Calculated properties

formula; system; theory; remark; Fermi energy measured from the bottom of the conduction band for rigid filling of the undoped host bands with as many electrons [eV]; N(E_F) of the undoped host with rigid bands filled to the same electron concentration [per eV per cm³]
In2O3 (cubic, Ia-3) with 4.17% H occupancy of the O sublattice (1.9×10²¹ cm⁻³); periodic dopants in charge state q = 0, undoped lattice parameters from r2SCAN, w/o SOC; LAK on r2SCAN geometries; not checked against measurements; 1.654; 2.4e+21